r2SCAN gives cubic Cr$_{4}$MoSc (F$\bar{4}$3m, cubic) an electronic density of states near the Fermi level (within about 0.4 eV) of 0.678 states/eV per atom.
r2SCAN gives a molybdenum dopant on a titanium site ($\mathrm{Mo_{Ti}}$) (site 3 of 3) in monoclinic PtSi$_{4}$Ti$_{3}$ (Pm, monoclinic) (1 out of 12) an electronic density of states near the Fermi level (within about 0.4 eV) of 0.550 states/eV per atom.